Calculated properties

An ordered monolayer of the phosphonic acid C8H19O3P (R-PO(OH)2 → RPO3* + H2, R = octyl) on pristine Ta(110) was studied in BEEF-vdW on rev-vdW-DF2 geometries (remark: this kind of calculation missed its lab check), where its surface density that minimises the energy per adsorbed molecule (3.72, 4.35 and 5.21 compared) equals 3.72 molecules/nm². Within DFT-PBEsol, diffusion of the Al self-interstitial along the coincidence interface of RuAl(110) with Ti(0001) (matched at 10:18 surface cells, rotated by 5.3°, Ti strained by -2.2% and -4.2%) (remark: the same calculation in r2SCAN missed its lab check; an idealized interface; metastable, as the host can rebuild around the defect; a path might leave an antisite behind; may depend on the cell's width) is found to have a migration barrier E<sub>m</sub>, [001] direction of 2.70 eV and a migration barrier E<sub>m</sub>, [1-10] direction of 2.70 eV. Au_i in amorphous SiO<sub>2</sub> (charge +2 e, most stable site in each amorphous cell, cell-averaged) was studied in DFT (r2SCAN) (remark: a learned potential made the glass), where its atoms-in-molecules (AIM) charge on Au equals 1.01 e and its total magnetic moment equals 1 Bohr magnetons. the gas-phase dissociation Sb(NEtMe)2(OH) → Sb(NEtMe)2 + OH was studied in ωB97M-V//ωB97X-D3(BJ) (remark: not checked against measurements), where its bond strength (BDE, 0 K) equals 3.66 eV. Within RPBE, O diffusion along the coincidence interface of Ru(0001) with Al-terminated α-Al2O3(0001) (3:1 coincidence cell, rotation angle 30°, Al<sub>2</sub>O<sub>3</sub> strained by -1.6% and -1.6%) (remark: the same calculation in r2SCAN missed its lab check; an idealized interface; some host atoms leave their sites in the lowest form; the cell's two interfaces act on each other across the thin layer) is found to have an energy of interstitial O above the most favourable O configuration there of 0.00 eV. The reaction CH3* + H* → CH4(g) (recombinative desorption) at two top atoms that face each other across a trough (Ga-CH3 and As-H) on otherwise clean GaAs(110) (1.35 nm² cell) was studied in transition-state theory on HSE06-D3(BJ)//r2SCAN+rVV10 (remark: r2SCAN+rVV10 missed its lab check on barriers), where its base-10 logarithm of the barrier-crossing rate constant in s⁻¹ at 400 °C equals 4.0, its base-10 logarithm of the barrier-crossing rate constant in s⁻¹ at 550 °C equals 5.6 and its base-10 logarithm of the barrier-crossing rate constant in s⁻¹ at 700 °C equals 6.7. The band of the O-H stretch of hydrogen-bonded OH bonded to Si (the higher in wavenumber of 2 such; one mode per cell) at the reacting site after the step O-SiMe3* + SiH2(NEt2)2 → O-SiH2(NEt2)* + SiMe3(NEt2) (earlier: SiMe3(NMe2) binds at O-H and loses NMe2 as HNMe2) on Q³ α-cristobalite SiO<sub>2</sub>(101) surface (4.9 SiOH nm⁻²) (cell area 1.6 nm²) was studied in r2SCAN+rVV10 (remark: such values missed their lab check in r2SCAN+rVV10; the product may have lower forms), where its harmonic normal-mode frequency equals 3560 1/cm and its harmonic frequency of the deuterated isotopologue (D replacing H) equals 2594 1/cm. Within ωB97X-D3(BJ), gaseous Zn(C2H5)(NH2) is found to have an electric dipole moment of 0.64 D. Within DFT (LDA), perovskite SrHfO<sub>3</sub> with 2 substitutional Na_Sr and 1 V_O in 8 formula units (lowest-energy configuration found, zero stress, space group Pm, pseudocubic axes a ≤ b ≤ c, single-domain response at 0 K and constant strain) (remark: the same calculation in r2SCAN+rVV10 missed its lab check) is found to have a Tr(ε<sub>static</sub>)/3 of 25.7, a static dielectric constant along a of 26.1, a b-axis static k value of 24.1 and a total (ionic + electronic) dielectric constant in the c direction of 26.8. An O atom (bonded to 3 In; 3.84 Å from the defect) at interstitial H (charge +1; as a hydroxyl; nearest metals In at 2.6 Å, In at 2.7 Å, In at 2.8 Å, In at 2.9 Å and In at 3.0 Å) in amorphous In-Zn-O with In:Zn = 5:1 was studied in DFT (r2SCAN) (remark: not checked against measurements; a learned potential made the glass; without the cell's charged background, about 0.2 eV higher per unit of positive charge; with the core hole its sign may differ), where its initial-state ΔBE(O 1s) vs. the O mean in the defect-free film equals -0.55 eV and its initial-state O 1s core-level binding energy shift relative to the same atom in the defect-free structure equals 0.02 eV. the oxygen vacancy with adjacent nitrogen substitution (2 N for 2 O) close to the interface of amorphous SiO<sub>2</sub> on amorphous InGaZnO<sub>4</sub> (model 2) (in the amorphous InGaZnO<sub>4</sub>, 3.2 Å away from interface 1) was studied in hybrid DFT (HSE06) (remark: one site in one model; the glass itself may hold the carrier; involves a charge at which two N have bonded as N2 or its anion; the defect moves or rebonds away from this site; a nearby site is lower; a lower state of another sort isn't counted; includes a wider rearrangement of the stack; an unsure charge correction; this method missed its lab check), where its (+6/0) charge transition level above the VBM of amorphous InGaZnO<sub>4</sub> equals 2.60 eV. Within r2SCAN on r2SCAN+rVV10 geometries, a surface Co atom (bonded to 9 Co, and to N of the adsorbate; 0.2 Å above the adsorbate-free surface's top heavy atom; one of 3 alike) beside adsorbed atomic N on pristine Co(0001) (surface concentration Γ = 1.19 nm⁻²) is found to have a ground-state q<sub>Bader</sub>(Co) of 0.20 e, a Bader charge on Co in the core-hole state, including the charge of the hole of 0.07 e, a ground-state μ<sub>spin</sub>(Co) of 1.63 Bohr magnetons and a local spin moment m<sub>s</sub>(Co) with the core hole present of 0.23 Bohr magnetons. An O atom (bonded to 4 In; 2.78 Å from the defect) at an O vacancy holding one H (charge +1; as H on metal; the missing O was bonded to 4 In; nearest metals In at 2.1 Å, In at 2.3 Å, In at 2.5 Å, In at 2.6 Å and Ga at 3.3 Å) in amorphous In-Ga-Zn oxide (In:Ga:Zn = 4:1:1) was studied in DFT (r2SCAN) (remark: not checked against measurements; a learned potential made the glass; without the cell's charged background, about 0.2 eV higher per unit of positive charge; with the core hole its sign may differ), where its initial-state ΔBE(O 1s) vs. the O mean in the defect-free film equals 0.18 eV and its initial-state O 1s core-level binding energy shift relative to the same atom in the defect-free structure equals 0.09 eV. The reaction La(tfac)* + Htfac(g) → La(tfac)2* + H* (on O) (tfac = trifluoroacetylacetonate) at a top La atom (originally bonded to 6 O) on clean (0001)-oriented surface of La<sub>2</sub>O<sub>3</sub> in the hexagonal phase (1.20 nm² surface cell) was studied in ωB97M-V//r2SCAN+rVV10 (remark: not checked against measurements; crowded by its periodic images), where its energy change on ligand uptake equals -2.77 eV. the gas-phase ligand exchange AlH(CH3CH(CH3)O)(CH3) + SiH4 → AlH2(CH3CH(CH3)O) + SiH3CH3 was studied in CCSD(T)//ωB97X-D3(BJ) (remark: not checked against measurements), where its 298 K reaction enthalpy equals 6.9 kJ mol⁻¹. A Cd<sub>Sn</sub> center in rutile SnO<sub>2</sub> (total magnetic moment 1 μB for q = -1 and 0 μB for q = -2) was studied in HISS (remark: this method missed its lab check), where its transition level ε(-1/-2) measured from the VBM equals 1.86 eV and its transition level ε(-1/-2) measured down from the CBM equals 2.19 eV. CH<sub>3</sub>OH(ads) → CH<sub>2</sub>OH(ads) + H(ads) on Mo(110) at a CH<sub>2</sub>CHCHCH<sub>2</sub> precoverage of 1.8 nm⁻² (surface cell area 1.12 nm²) was studied in harmonic transition-state theory on optB88-vdW//rev-vdW-DF2 (remark: the same calculation in rev-vdW-DF2 missed its lab check on clean surfaces' barriers; the layer has a lower arrangement that the search missed), where its log10(k<sub>f</sub>/s⁻¹) at 200 °C equals 4.8, its log10(k<sub>f</sub>/s⁻¹) at 300 °C equals 6.1, its log10(k<sub>f</sub>/s⁻¹) at 400 °C equals 7.0 and its log10 k<sub>b</sub> (s⁻¹ per site, unit coverages) at 300 °C equals 0.3. An O atom (neighbours In at 2.07 Å (which has 5 O), In at 2.08 Å (5 O), In at 2.11 Å (5 O); 2.34 Å from the defect) at interstitial H (charge -1; as H on metal; nearest metals In at 1.8 Å, In at 2.1 Å, In at 2.3 Å, In at 2.8 Å and In at 3.5 Å) in amorphous In-Ga-O with In:Ga = 3:1 was studied in LAK ΔSCF on r2SCAN geometries (remark: not checked against measurements; a learned potential made the glass; usually not the lowest form at this charge; without the cell's charged background, about 0.2 eV higher per unit of positive charge), where its core-electron binding energy shift ΔCEBE of O 1s from the O mean in the defect-free film equals -0.17 eV. Within r2SCAN+rVV10, the etch step (*Ge)(*GeH)2GeH + Br2(g) → (*Ge)(*GeH)GeHBr + *GeHBr (Br2 breaking the Ge-Ge chain bond) on Ge(110), with one H on each top Ge atom (1.36 nm² cell) is found to have a shorter of the two new Ge-Br bond lengths in the product of 2.34 Å and an interatomic distance of the longer newly formed Ge-Br bond in the product of 2.34 Å. adsorbed CH<sub>3</sub>N(CH<sub>3</sub>)CH<sub>2</sub>C(CH<sub>3</sub>)O on NiAl(110) (mixed Al/Ni termination, O precoverage 6.4 nm⁻²) (surface cell area 0.94 nm²) was studied in rev-vdW-DF2 (remark: the surface itself rearranges; the layer rearranges into a higher form than its reference, and a lower one may exist; the search may have missed a lower arrangement of the layer), where its net atoms-in-molecules (AIM) charge of the adsorbate equals -1.17 e, its Δφ on adsorption equals -1.46 eV and its top harmonic vibrational frequency of the adsorbed species equals 3059 1/cm. the C_Se/V_Se complex (vacancy on the opposite side of the layer) in free-standing monolayer 2H-MoSe<sub>2</sub> was studied in dielectric-dependent range-separated hybrid r2SCAN (remark: the defect holds the carrier little better than the perfect sheet does; such values missed their lab check), where its transition level ε(-1/-2) measured from the VBM equals 2.57 eV, its transition level ε(-1/-2) measured down from the CBM equals -0.14 eV and its defect level ε(-1/-2) with respect to the vacuum level equals -3.41 eV. BN (P6<sub>3</sub>/mmc) (hexagonal layered structure, (0001) plane sheared in [2-1-10], with the other stresses fully relaxed) was studied in r2SCAN+rVV10, where its B-N bond length (most elongated bond of this type) under a shear strain of 12.2% equals 1.443 Å and its B-N bond length (most elongated bond of this type) under a shear strain of 14% equals 1.443 Å. the gas-phase protolysis Ir(hfac)(CO)2 + HCOOH → Ir(HCOO)(CO)2 + Hhfac (Hhfac: hexafluoroacetylacetone (enol), hfac: hexafluoroacetylacetonate) was studied in ωB97M-V//ωB97X-D3(BJ) (remark: this method missed its lab check on transition metals' reaction enthalpies), where its 298 K reaction enthalpy equals 52.3 kJ mol⁻¹, its free enthalpy of reaction Δ<sub>r</sub>G at 100 °C and 1 bar equals 46.3 kJ mol⁻¹, its free enthalpy of reaction Δ<sub>r</sub>G at 200 °C and 1 bar equals 44.1 kJ mol⁻¹, its free enthalpy of reaction Δ<sub>r</sub>G at 300 °C and 1 bar equals 41.8 kJ mol⁻¹ and its free enthalpy of reaction Δ<sub>r</sub>G at 400 °C and 1 bar equals 39.4 kJ mol⁻¹. Within r2SCAN+rVV10, wurtzite GaN alloyed with Li and Nb at 16.7% and 16.7% of the cation sites, respectively (zero stress, single Ga<sub>32</sub>Li<sub>8</sub>Nb<sub>8</sub>N<sub>48</sub> SQS, homogeneous polarization switching via the nonpolar h-BN-like phase) (remark: not checked against measurements; a structure has almost no gap, so the k-mesh may be too coarse) is found to have a barrier height for polarization switching of 174.1 meV per formula unit and an energy offset of the reversed-polarization state from the starting state, without dopant migration of -6.7 meV per formula unit. Within rev-vdW-DF2, NH<sub>2</sub> overlayer on Ti<sub>5</sub>Si<sub>3</sub>(0001) with both Si and Ti exposed (surface cell area 1.44 nm²) (remark: the program warned about an electronic state) is found to have an electron work function at a surface coverage of 0.7 nm⁻² of 4.27 eV, an average Bader charge per adsorbate at a coverage of 0.7 nm⁻² of -0.68 e, an electron work function at a surface coverage of 2.8 nm⁻² of 3.50 eV, an average Bader charge per adsorbate at a coverage of 2.8 nm⁻² of -0.69 e, an electron work function at a surface coverage of 4.2 nm⁻² of 3.71 eV and an average Bader charge per adsorbate at a coverage of 4.2 nm⁻² of -0.57 e. adsorbed NH<sub>2</sub> on 4H-SiC(000-1):H with every surface C site bearing one H (intact molecule, surface coverage 1.02 nm^-2) was studied in rev-vdW-DF2//r2SCAN+rVV10 (remark: not checked against measurements; at best metastable, as a reacted form is lower in r2SCAN+rVV10; a bond of the surface opens), where its adsorption energy, defined as E(adsorbate/surface) − E(surface) − E(free adsorbate) equals -0.54 eV. Within HSE06-D3//r2SCAN+rVV10, CO<sub>2</sub> on the aminated (001) surface of monoclinic HfO<sub>2</sub>, carrying 3.8 bridging NH<sub>2</sub> and 3.8 bridging OH groups per nm² (intact molecule, surface coverage 0.95 nm^-2) (remark: not checked against measurements; the surface is metastable, as it has a lower form; at best metastable, as a reacted form is lower in r2SCAN+rVV10) is found to have an adsorption energy, defined as E(adsorbate/surface) − E(surface) − E(free adsorbate) of -0.51 eV. The Sb<sub>Ge</sub>-V<sub>Ge</sub> complex in argutite (GeO<sub>2</sub>) (charge -2, spin 1/2, about C1 symmetry, nucleus: Ge with 6 O at 1.87 to 1.94 Å, 3.27 Å from the atom with the most spin) was studied in r2SCAN on HSE06 geometries (remark: the isotropic part lacks core polarization), where its isotropic hyperfine coupling A<sub>iso</sub> of the ⁷³Ge nucleus equals 1.89 MHz and its uniaxial part (A∥ − A<sub>iso</sub>)/2 of the Ge-73 hyperfine tensor equals -0.08 MHz. An ordered monolayer of the thiol C11H25NS (R-SH → RS* + ½ H2, R = 11-aminoundecyl) on pristine Ni(111) was studied in optB88-vdW on rev-vdW-DF2 geometries (remark: this kind of calculation missed its lab check), where its surface density that minimises the energy per adsorbed molecule (3.85, 4.81 and 5.5 compared) equals 5.50 molecules/nm². Within ωB97M-V/SMD//B3LYP-D4 with no outer waters, the aqueous equilibrium [Ge(OH)6]²⁻ + C2H4O3 ⇌ [Ge(C2H2O3)(OH)4]²⁻ + 2 H2O (ligand, in any protonation state: glycolate) (remark: not checked against measurements, and ωB97M-V/SMD's mean absolute error on binding constants is 9.3 log units) is found to have a decadic logarithm of K<sub>eq</sub> at 25 °C of 15.6 and a Δ<sub>r</sub>G° at 25 °C of -88.9 kJ mol⁻¹. Within HISS, a vacancy of Te in ZnTe (F-43m) (net spin 1 μB at charge +1 and 0 μB at charge 0) (remark: one charge is never the lowest (negative U); this method missed its lab check) is found to have a transition level ε(+1/0) measured from the VBM of 0.86 eV and a transition level ε(+1/0) measured down from the CBM of 1.77 eV. Zr(CH3CH(CH2)CH3)F3 adsorbed on Al-terminated D023-ZrAl3(110) was studied in rev-vdW-DF2, where its maximum Zr-F bond length within the adsorbate equals 2.15 Å.